Compound & Space group & System & Theory & Result \\
\hline
Ti6Si2B & P-62m & - & phonons alone in r²SCAN, at 300 K & electron λ$_{mfp}$ (300 K, r2SCAN) 6.6 nm \\
Bi2 Ca1 O4 & R$\bar{3}$m, No. 166 & - & HSE06+D3 & atomic volume 17.7 A^3/atom \\
Mn1 O4 Zn3 & P3m1, No. 156 & - & r²SCAN+U & atomic volume 12.2 A^3/atom \\
La5 Mg2 N6 & P6$_{3}$/mmc, No. 194 & - & r2SCAN & E$_{form}$ -1.33 eV/atom \\
Ga3 S6 Sc1 & P3$_{1}$, No. 144 & (10$\bar{1}$0) surface & r2SCAN & E$_{surf}$ 0.41 J m⁻² \\
Hf1 Si1 Zr1 & Fmmm, No. 69 & - & r2SCAN & magnetic moment 0.00 μ_B/atom \\
Ca1 Mg1 O4 & R$\bar{3}$, No. 148 & - & HSE06 & calculated min. direct gap 5.50 eV \\
Al3 Fe1 O6 & R3, No. 146 & - & r²SCAN+U & incompressibility 244 GPa \\
Ba6 O8 Zr1 & Fm$\bar{3}$m, No. 225 & - & r²SCAN+rVV10 & magnetic moment 0.00 μ_B/atom \\
Hf1 N5 Sc4 & I4/m, No. 87 & - & r2SCAN & incompressibility 227 GPa \\
Cu2 Mo1 O4 & Ibam, No. 72 & - & r²SCAN+U & atomic volume 13.3 A^3/atom \\
Bi1 In1 Mg2 Te2 & P3m1, No. 156 & - & r²SCAN+rVV10 & calculated min. direct gap 0.34 eV \\
Ba4BiSb3O12 & R-3 & - & r2SCAN & mass density 7.05 g/cm3; energy above the lowest-energy combination of other phases 36 meV per atom; E$_{coh}$ per atom 4.82 eV/atom \\
Na2SnBrCl3 & Imm2 & - & r²SCAN+rVV10 & E$_{form}$ -1.62 eV/atom \\
Ge1 O4 Ti1 & Cmmm, No. 65 & temperature: 300 & Boltzmann equation in PET-MAD, on a structure that the potential relaxed and DFT didn't & Tr(κ$_{L}$)/3 at room temperature (BTE, ML interatomic potential) 17.70 W/m-K; largest eigenvalue of the κ$_{l}$ tensor at room temperature (MLIP + BTE) 24.88 W/m-K; smallest principal value of the MLIP-based BTE lattice thermal conductivity tensor at room temperature 12.76 W/m-K; max-to-min anisotropy ratio of the phonon thermal conductivity at room temperature from BTE calculations with a machine-learned force field 1.95; Tr(κ$_{L}$)/3 of the isotope-pure crystal at room temperature from the phonon Boltzmann equation with an ML interatomic potential 17.97 W/m-K; mean frequency-normalised phonon linewidth at room temperature from MLIP-based Boltzmann transport 2.47 % \\
Al2 Ba1 Ga2 & I4/mmm, No. 139 & (103) surface & r2SCAN & E$_{vac}$ − E$_{F}$ 3.61 eV \\
Ba7Cd2Zn4Hf4O21 & I-4m2 & temperature: 300 & Boltzmann equation in PET-MAD, on a structure that the potential relaxed and DFT didn't & Tr(κ$_{L}$)/3 at room temperature (BTE, ML interatomic potential) 1.60 W/m-K; largest eigenvalue of the κ$_{l}$ tensor at room temperature (MLIP + BTE) 1.65 W/m-K; smallest principal value of the MLIP-based BTE lattice thermal conductivity tensor at room temperature 1.50 W/m-K; max-to-min anisotropy ratio of the phonon thermal conductivity at room temperature from BTE calculations with a machine-learned force field 1.10; Tr(κ$_{L}$)/3 of the isotope-pure crystal at room temperature from the phonon Boltzmann equation with an ML interatomic potential 1.60 W/m-K; mean frequency-normalised phonon linewidth at room temperature from MLIP-based Boltzmann transport 3.39 % \\
Mo1 O8 Ti2 Zn1 & P2/c, No. 13 & - & r²SCANh & atomic volume 10.5 A^3/atom \\
ordered Ge$_{0.25}$Si$_{0.75}$ & Pna2$_{1}$, No. 33 & (110) surface & r2SCAN & E$_{surf}$ 1.29 J m⁻² \\
ordered Hg$_{0.75}$Zn$_{0.25}$S & P3$_{1}$21, No. 152 & - & r²SCAN's bands fitted to HSE06's (with spin-orbit coupling) & electronic band gap used (HSE06 hybrid functional, spin-orbit effects included) 1.38 eV \\
Al1 Ni5 Te2 & I4/mmm, No. 139 & - & r²SCAN+rVV10 & elastic shear modulus 34 GPa; E 82 GPa \\
Ba1 O6 Sn1 W1 Zn1 & R3m, No. 160 & - & r2SCAN & E$_{form}$ -2.21 eV/atom \\
La1 Nb1 O6 Sr1 V1 & Pc, No. 7 & - & r²SCAN+U & calculated Kane energy at the minimum direct band gap 0.05 eV; calculated absorption onset offset E$_{onset}$ − E$_{g}$ 0.33 eV; Δn at 589 nm 0.464; n at 589 nm 0.77 \\
Ba4 F1 N8 Rb1 Zr4 & I4/mmm, No. 139 & - & r2SCAN & atomic volume 19.0 A^3/atom \\